Calculated properties

We ran r2SCAN+rVV10 on monoclinic (P21/c) HfO2 with Y on 6.25% of the cation sites and compensating vacancies on 1.56% of the O sites (clamped to the polar phase's (001) plane at 0% biaxial strain, in its own lowest orientation, one quasi-random Hf30Y2O63 cell) and found that its β is 98.6 deg, its volume per cation site is 34.36 Å3 and its average in-plane normal stress, (σ1 + σ2)/2, tension positive is -0.9 GPa.
When layer of C adatoms on the (111) surface of Ni (slab cell with a surface area of 0.85 nm²) is calculated with r2SCAN+rVV10//rev-vdW-DF2 (remark: not checked against measurements; the surface itself rearranges; at best metastable in rev-vdW-DF2; its magnetic state may differ from rev-vdW-DF2's; may be far too high, as forms that rebuild the surface were set aside), the average formation energy per adsorbate at a coverage of 11.8 nm⁻², relative to gas-phase CH4 and H2 is 1.95 eV.
We ran harmonic transition-state theory on RPBE//rev-vdW-DF2 on the reaction SiH3SiH2* → SiH3* + SiH2* on Si/Ti-terminated C54-TiSi2(131) (axes a < b < c) and found that its base-10 logarithm of the per-site reverse rate constant in s⁻¹ at 300 °C and unit coverages is 5.2.
We ran RPBE ΔSCF on r2SCAN+rVV10 geometries on a Cl atom (bonded to Hf) of intact adsorbed HfCl4 on bare Ru(0001) (coverage 0.99 per nm²) (remark: not checked against measurements) and found that its ΔBE(Cl 2p3/2) vs. Cl bonded to Hf in HfCl4(g) (adsorbate-free surface work function Φ added) is -2.85 eV.
When hydrogen interstitial near the heterointerface of an amorphous Al2O3 film on amorphous InGa3Zn2O8 (1.4 Å inside a-InGa3Zn2O8 from interface 2, coordinated by 1 O (q = +1) or 2 Ga (q = -1)) is calculated with HISS (remark: one site in one model; one charge is only metastable; the glass itself may hold the carrier; the same calculation in HSE06 missed its lab check), the (+1/-1) charge transition level above the VBM of amorphous InGa3Zn2O8 is 4.32 eV.
We ran RPBE//rev-vdW-DF2 on the reaction CH2CH* → CH2* + CH* on Cu(111) and found that its forward activation barrier from the adsorbed reactant is 1.72 eV.
When a ligand-transfer intermediate in the gas-phase reaction Al(CH3)2Cl + Al(C2H5)3 → Al(C2H5)(CH3)Cl + Al(C2H5)2(CH3) (spin multiplicity 1, containing both the breaking and the forming bonds) is calculated with ωB97X-D3(BJ), the ΔS(298 K, 1 bar) relative to separated reactants is -212.7 J/(mol K), the r(Al–Al) for the extra bond between the two reactant fragments is 2.53 angstrom, the MBO of the additional inter-reactant Al–Al bond is 0.23 and the q_Hirshfeld (first reactant fragment) is -0.04 e.
When gas-phase dissociative attachment (e + B(CF3) → CF3 + B⁻) is calculated with ωB97M-V//ωB97X-D3(BJ) (remark: not checked against measurements), the thermochemical threshold Eth(0 K) is 3.13 eV.
When an ordered alloy with Sc substituting for 1 of 4 Ga atoms in GaN (P63mc) (wurtzite, charge-neutral Ga3ScN4 supercell, space group P3m1, Sc occupying entire (0001) planes, uniaxial tension along [0001], other stress components relaxed) is calculated with r2SCAN, the transverse strain perpendicular to the loading direction and to [2-1-10] at 1% tensile strain is -0.2 %, the transverse strain perpendicular to the loading direction and to [2-1-10] at 2.5% tensile strain is -0.6 %, the transverse strain perpendicular to the loading direction and to [2-1-10] at 5% tensile strain is -1.0 %, the transverse strain perpendicular to the loading direction and to [2-1-10] at 7.5% tensile strain is -1.4 %, the transverse strain perpendicular to the loading direction and to [2-1-10] at 10% tensile strain is -1.7 % and the transverse strain perpendicular to the loading direction and to [2-1-10] at 12.5% tensile strain is -1.9 %.
We ran RPBE-D3//r2SCAN+rVV10 on SiBr4/a-HfO2 with 6.7 surface OH groups per nm² (undissociated, 0.84 molecules/nm²) (remark: not checked against measurements; one small patch, and a learned potential made the glass; at best metastable, as a reacted form is lower in r2SCAN+rVV10) and found that its ΔE_ads (negative means binding) is -1.06 eV.
We ran harmonic transition-state theory on rev-vdW-DF2 on the reaction CHCHCHCHCCHO* + O* → CCHCHCHCCHO* + OH* on Ir(211) (remark: this method missed its lab check on barriers; a much lower path may exist) and found that its log10 of the site-normalized forward rate constant in s⁻¹ at unit coverages, 200 °C is -10.6, its log10 of the site-normalized forward rate constant in s⁻¹ at unit coverages, 300 °C is -6.3, its log10 of the site-normalized forward rate constant in s⁻¹ at unit coverages, 400 °C is -3.3 and its base-10 logarithm of the per-site reverse rate constant in s⁻¹ at 300 °C and unit coverages is -3.6.
We ran r2SCAN-D4//ωB97X-D3(BJ) on the gas-phase dissociative ionization e⁻ + WCpH2 → WCpH + H⁺ + 2 e⁻ (remark: not checked against measurements; a ground state's spin is unsure) and found that its thermochemical threshold Eth(0 K) is 16.60 eV.
We ran PBEsol on Hf0.5Zr0.5O2 + 6.25 at.% Ti (cation basis), orthorhombic Pbca, antipolar (film constrained in plane to the (001) net of the polar phase, biaxially strained by +2%, own lowest-energy orientation, alloy modeled by one Hf15Zr15Ti2O64 SQS) (remark: not checked against measurements) and found that its energy relative to the polar o-phase (Pca2_1) film is -12.4 meV per formula unit.
We ran r2SCAN on an In atom (bonded to 6 O; 2.79 Å from the defect) at interstitial H (charge +1; as a hydroxyl; nearest metals Zn at 2.4 Å, In at 2.5 Å, In at 2.8 Å, In at 3.0 Å and In at 3.1 Å) in amorphous oxide with a metal composition of In:Ga:Zn = 5:1:3 (remark: not checked against measurements; a learned potential made the glass; without the cell's charged background, about 0.2 eV higher per unit of positive charge; with the core hole its sign may differ) and found that its In 1s binding energy shift in the initial-state approximation, relative to the In mean in the pristine film is 0.14 eV and its initial-state contribution to the In 1s binding energy shift, referenced to the same atom with no defect present is 0.03 eV.
We ran PBEsol on randomly distributed C interstitials in Co (P63/mmc) (3.1 defects per 100 lattice sites, initialized ferromagnetically) and found that its volumetric mass density is 9.35 g/cm3 and its volume change relative to the perfect crystal with the same number of lattice sites (uncertainty at least 0.5 percentage points) is 1.9 %.
We ran HSE06-D3//r2SCAN+rVV10 on C2H6 adsorbed on Si(110), with one H on each top Si atom (coverage 0.80 per nm², intact) (remark: not checked against measurements) and found that its ΔE_ads (negative means binding) is -0.20 eV.